YAgSTe in R-3m, rhombohedral, constrained to the YAuSTe lattice by r2SCAN+rVV10 → mean nearest-neighbour (NN) spacing 2.674 Å, average Ag-site bond length (4 nearest neighbors) 2.672 Å
HfAlS2 in R-3m, rhombohedral, constrained to the HfInS2 lattice by DFT (r2SCAN) → mean nearest-neighbour (NN) spacing 2.653 Å, average Al-site bond length (2 nearest neighbors) 2.973 Å
Hf6AlGaN in F-43m, cubic, constrained to the Hf6InGaN lattice by DFT (r2SCAN) → mean nearest-neighbour (NN) spacing 2.430 Å, average Al-site bond length (12 nearest neighbors) 3.104 Å
Na4AlGaF10 in C2/m, monoclinic, [100]–[010] shear strain: +1.8% by DFT (r2SCAN) → mean nearest-neighbour (NN) spacing 1.952 Å, d_min(Ga–first shell) 1.886 Å, longest Ga bond length in the first coordination shell 1.903 Å
anti-CdI2-type Ti2O, -3% strain along the [1-100] axis, no transverse cell relaxation by DFT (r2SCAN) → mean nearest-neighbour (NN) spacing 2.103 Å, d_min(O–first shell) 2.103 Å, longest O bond length in the first coordination shell 2.143 Å
Sc3InO in Pm-3m, +1.5% uniaxial strain along [111], other dimensions held by DFT (r2SCAN) → mean nearest-neighbour (NN) spacing 2.415 Å, d_min(O–first shell) 2.233 Å, longest O bond length in the first coordination shell 2.233 Å
ScSe3 in Cmcm, orthorhombic, +2.4% strain along the [010] axis, no transverse cell relaxation by r2SCAN+D3(BJ) → mean nearest-neighbour (NN) spacing 2.738 Å, d_min(Sc–first shell) 2.800 Å, longest Sc bond length in the first coordination shell 2.965 Å
AgCu3Al3 in I4mm, tetragonal, constrained to the AgCu3In3 lattice by DFT (PBEsol) → mean nearest-neighbour (NN) spacing 2.731 Å, mean first-shell distance at the Al site 2.963 Å
ZrP in P63/mmc, hexagonal, constrained to the NpP lattice by DFT (PBEsol) → mean nearest-neighbour (NN) spacing 2.774 Å, average Zr-site bond length (8 nearest neighbors) 2.835 Å
Pd6Se in R-3m, rhombohedral, constrained to the Pd6Te lattice by DFT (r2SCAN) → mean nearest-neighbour (NN) spacing 2.653 Å, average Se-site bond length (8 nearest neighbors) 2.710 Å
Ca2MoO5 in C2, monoclinic, -2.25% (001) biaxial strain, out-of-plane dimension fixed by hybrid DFT (HSE06) → mean nearest-neighbour (NN) spacing 1.935 Å, d_min(Ca–first shell) 2.247 Å, longest Ca bond length in the first coordination shell 2.590 Å
Pd3Sn in P63/mmc, hexagonal, constrained to the Ni3Sn lattice by DFT (r2SCAN) → mean nearest-neighbour (NN) spacing 2.594 Å, average Pd-site bond length (12 nearest neighbors) 2.609 Å
Pd3CoPtNi5 in Pm, monoclinic, +3% (001) biaxial strain, out-of-plane dimension fixed by DFT (PBEsol) → mean nearest-neighbour (NN) spacing 2.549 Å, d_min(Ni–first shell) 2.495 Å, longest Ni bond length in the first coordination shell 2.812 Å
Ti2CoPtSi2 in R3m, rhombohedral, constrained to the Ti2CoNiSi2 lattice by DFT (r2SCAN) → mean nearest-neighbour (NN) spacing 2.336 Å, average Pt-site bond length (7 nearest neighbors) 2.444 Å
Nb3VSe10 in Pm, monoclinic, +2% (001) biaxial strain, out-of-plane dimension fixed by r2SCAN+D3(BJ) → mean nearest-neighbour (NN) spacing 2.384 Å, d_min(Nb–first shell) 2.278 Å, longest Nb bond length in the first coordination shell 2.882 Å
ScPt2Si2 in I4/mmm, tetragonal, constrained to the TbPt2Si2 lattice by DFT (PBEsol) → mean nearest-neighbour (NN) spacing 2.528 Å, average Sc-site bond length (16 nearest neighbors) 3.176 Å
fergusonite LaNbO4 in C2/c, monoclinic, [100]–[010] shear strain: +2.25% by hybrid DFT (HSE06) → mean nearest-neighbour (NN) spacing 1.960 Å, d_min(Nb–first shell) 1.839 Å, longest Nb bond length in the first coordination shell 1.895 Å
NbSn in I4/mmm, +1.6% uniaxial strain along [001], other dimensions held by DFT (r2SCAN) → mean nearest-neighbour (NN) spacing 2.889 Å, d_min(Sn–first shell) 2.930 Å, longest Sn bond length in the first coordination shell 3.067 Å
Ca2LaInSi in I4mm, tetragonal, -1.5% (001) biaxial strain, out-of-plane dimension fixed by DFT (r2SCAN) → mean nearest-neighbour (NN) spacing 2.937 Å, d_min(In–first shell) 2.602 Å, longest In bond length in the first coordination shell 2.602 Å
LaInGeN2O2 in P3m1, on the lattice of LaYGeN2O2 by DFT (r2SCAN) → mean nearest-neighbour (NN) spacing 2.038 Å, average In-site bond length (7 nearest neighbors) 2.404 Å
Li14MnCuO9 in P3, trigonal, +3% (0001) biaxial strain, out-of-plane dimension fixed by DFT (r2SCAN) → mean nearest-neighbour (NN) spacing 1.939 Å, longest Li bond length in the first coordination shell 2.554 Å
Si2C3 in R3m, rhombohedral, under an applied pressure of 2 GPa by r2SCAN+rVV10 → mean nearest-neighbour (NN) spacing 1.725 Å, d_min(C–first shell) 1.540 Å, longest C bond length in the first coordination shell 1.887 Å
NbO in Pm-3m, cubic, [001]–[110] shear strain: +2.25% by DFT (r2SCAN) → mean nearest-neighbour (NN) spacing 2.109 Å, d_min(Nb–first shell) 2.109 Å, longest Nb bond length in the first coordination shell 2.109 Å
calcite-type InBO3 in R-3c, rhombohedral, +2% strain along the [1-100] axis, no transverse cell relaxation by DFT (r2SCAN) → mean nearest-neighbour (NN) spacing 1.543 Å, d_min(In–first shell) 2.179 Å, longest In bond length in the first coordination shell 2.207 Å